Compound	Space group	Theory	Remark	Mixing energy relative to Ti₂Si₃C₅ and Ta₂Si₃C₅ in the Cm structure [meV per atom]
TaTiSi₃C₅	Cm	r2SCAN+rVV10	doubtful: it includes the strain energy of another functional's geometry	-12.13